First-principles data

formula; symmetry; case; theory; remark; A_iso(²⁹Si) [MHz]; axial component b of the ²⁹Si hyperfine tensor (A∥ = a + 2b) [MHz]
Si; -; lattice vacancy (V(Si)), charge +1, spin 1/2, about D2d symmetry, nucleus: Si with 4 Si at 2.35 to 2.41 Å, 2.39 Å from the atom with the most spin, mean of 4 alike; PBEsol on HSE06 geometries; "the ground state is unsure; may not be the lowest state of this charge; not fully relaxed; not the lowest state that a search found; the isotropic part lacks core polarization"; 2.27; 0.35
4H-SiC; P63mc; vacancy of Si next to interstitial F, 4H polytype, charge 0, spin 3/2, on the hexagonal site of Si, about Cs symmetry, nucleus: Si with 4 C at 1.84 to 1.89 Å, 1.84 Å from the atom with the most spin, mean of 5 alike; HSE06; "a state with opposed spins is lower; not HSE06's ground state; the isotropic part lacks core polarization"; 11.4; 0.15